{"formula": "CdIn2S4", "sg": "Fd-3m", "xc": "r²SCAN", "formation energy [eV per atom]": -0.81}
{"formula": "monoclinic BaMgPt2O6 (001) surface", "sg": "C2/m, No. 12", "xc": "r²SCAN", "remark": "may be polar", "surface energy [J/m²]": 1.58}
{"formula": "hexagonal SrNiH3 (10-11) surface", "sg": "P6_3/mmc, No. 194", "case": "without spin polarization", "xc": "r²SCAN", "surface energy [J/m²]": 0.82}
{"formula": "orthorhombic LaTiN2", "sg": "Pnma, No. 62", "xc": "r²SCAN", "shear modulus [GPa]": 96, "Young's modulus [GPa]": 241}